First-principles data

transition-state theory on optB88-vdW//r2SCAN+rVV10 run on H/O/TiN(111) with a full O layer on the next-layer N sites and an H:O ratio of 1:3, H sitting on O, bis(ethylcyclopentadienyl)ruthenium adsorbed on a full inhibitor layer of trimethoxy(propyl)silane (bound by Si(nPr)(OMe)3 + H* → SiC5H13O2* + CH4O; 1.8 per nm²), in-plane cell area 1.62 nm², pressure of the gas 10 Pa (remark: not checked against measurements; with estimated vibrations) finished: log10 of the equilibrium fractional coverage by the intact molecule, ignoring reactions (250 °C) = -5.3
HSE06 on r2SCAN geometries run on amorphous InGaZnO_x (In/Ga/Zn molar ratio 4/2/3), Ga atom (neighbours O at 1.82, 1.84 and 1.86 Å; nearest metal Zn at 2.81 Å; 1.65 Å from the defect) with the most spin in its sphere at an O vacancy (charge +1; the missing O was bonded to 1 In, 1 Ga and 1 Zn; nearest metals Ga at 1.7 Å, In at 2.0 Å, Zn at 2.3 Å, In at 3.2 Å and Zn at 3.4 Å) (remark: not checked against measurements; a learned potential made the glass; this method's Ga and In couplings were 30 to 70% too small in two measured radicals; the isotropic part lacks core polarization; this form is never the stable one in HSE06) finished: isotropic ⁶⁹Ga hyperfine coupling = 1096 MHz, principal ⁶⁹Ga hyperfine value (smallest in size) = 1032 MHz, principal ⁶⁹Ga hyperfine value (middle in size) = 1035 MHz, principal ⁶⁹Ga hyperfine value (largest in size) = 1222 MHz
r2SCAN+rVV10 run on a 2-atom W cluster on monolayer 1T-PtSe2, lowest heaped or upright form finished: shortest W-W distance within the cluster = 2.21 Å, shortest distance to a surface Se atom = 2.54 Å, net Bader charge on the cluster = 0.66 e, net Hirshfeld spin moment on the cluster = 1.4 μB, adhesion energy against the free cluster frozen in this shape (positive if bound) = 2.61 eV
BEEF-vdW + harmonic transition-state theory on rescaled rev-vdW-DF2 geometries and vibrations run on diffusion of subsurface C toward the Ta(110) surface, 1.6 C atoms/nm², from the most stable subsurface site within 2.15 Å of the surface to the most stable surface site finished: log10 of the rate constant in s⁻¹ (200 °C) = 0.3, log10 of the rate constant in s⁻¹ (300 °C) = 2.6, log10 of the rate constant in s⁻¹ (400 °C) = 4.2
a collision-limit estimate on ωB97M-V//PBE0-D3(BJ) with Lindemann falloff run on gas-phase reaction Zr(N(CH3)2)4 → Zr(N(CH3)2)3(CH3N) + CH3 (remark: not checked against measurements) finished: log10 of an upper bound on the rate constant in s⁻¹ (300 °C, in 100 Pa of N2) = -12.5
r²SCAN run on N_O in amorphous In-Zn oxide (In:Zn = 1:5) (remark: a learned potential made the glass; not checked against measurements, and a related check on crystals missed; the sites that gave a value needn't be typical) finished: standard deviation over sites of the reaction energy of filling the O vacancy (from ½N2, charge 0 when empty and -1 when filled, Fermi level at the conduction band minimum) = 0.36 eV, standard deviation over sites of the reaction energy of filling the O vacancy (from ½N2, charge +2 when empty and -1 when filled, Fermi level at the conduction band minimum) = 0.66 eV
r2SCAN+rVV10//rev-vdW-DF2 run on reaction W(CH3NCH2)(N(CH3)2)* → W(N(CH3)2)* + CH3NCH2* on Si-terminated tetragonal WSi2(112) (remark: this method puts whole depositions too far uphill; the surface itself rearranges) finished: reaction energy (each species adsorbed separately) = 0.58 eV
HSE06 ΔSCF on r2SCAN+rVV10 geometries run on bare MgO(100), surface Mg atom (bonded to 5 O, and to N of the adsorbate; 0.1 Å above the adsorbate-free surface's top heavy atom; one of 3 alike) beside intact adsorbed Zr(NEtMe)4, coverage 0.71 per nm² (remark: its lab check passed, but had no case like this) finished: core-level Mg 2p3/2 binding-energy shift (relative to the substrate's own line) = 0.49 eV